Computed values

Calculations on neutral antisite tantalum on the hafnium sublattice (next to 4 C and 2 N) in orthorhombic Hf₂Ta₂C₃N [Pmmm] (periodic cell with 32 atoms) with DFT (r2SCAN) yield an average outward relaxation of the first-neighbor shell around the defect of -0.035 Å and a maximum host-atom displacement Δr_max of 0.035 Å.